DSH run on MgP2 (space group Pna21) finished: calculated band gap = 2.27 eV
MS0 run on Mg2Hg2STe2Se (space group Amm2) finished: hole mass (harmonic mean over directions) = 0.219 m_e